First-principles data

Compound; Space group; Method; Electron effective mass [electron masses]
orthorhombic HfO₈Si₂Sn; Fmm2; TPSS; 1.09